crystal	space group	functional	mean atomic volume [Å^3/atom]
SrCu2As2	I4/mmm	MACE-MPA-0 (machine-learned potential)	19
TiWHfC	P-6m2, no. 187	PET-OMAD-S (machine-learned potential)	15